{"formula": "C10H22Cl4Se2Sn", "sg": "C2/c", "xc": "r2SCANh", "calculated smallest direct gap [eV]": 3.978}